Calculated properties

α-cristobalite SiO2(101) with 4.9 single silanols per nm², C atom (in a molecule with no bond to the surface; bonded to 3 H and C; one of 2 alike) of intact adsorbed Et2S, coverage 0.61 per nm² | r2SCAN+rVV10 | C–H bond length: 1.09 angstrom | bonded C–C distance: 1.52 angstrom | vertical offset Δz from the highest non-H atom of the pre-adsorption surface: 2.0 angstrom
pristine (010) facet of Pnma NiSi (smallest lattice constant b), C atom (bonded to H and 2 C; one of 2 alike) of adsorbed MgCp2 (with a ligand detached from its metal), adsorbed at an areal density of 0.89/nm² | r2SCAN+rVV10 (remark: the thin slab distorts; the surface is metastable, as it has a lower form; partly dissociated, with a bond stretched by over 18%; at best metastable, as a reacted form is lower) | C–H bond length: 1.08 angstrom | d$_{min}$(C–C): 1.37 angstrom | longest C–C bond: 1.44 angstrom | vertical offset Δz from the highest non-H atom of the pre-adsorption surface: 3.2 angstrom